{"formula": "MnGaAlS4", "case": "sheet", "xc": "PBEsol", "magnetization M [μ_B/atom]": 0.63}